DFT results

r²SCAN0 run on SnGe3Si6 (R3m), +1.2% (0001) biaxial strain finished: calculated direct band gap = 1.558 eV, ΔE vs. the undeformed cell = 4.062 meV/atom, mean in-plane stress σ∥ (positive = tensile) = 2.418 GPa
r²SCAN+D3(BJ)-ATM run on SrZnSO5 (C2/c) finished: electron band mass = 0.38 m_0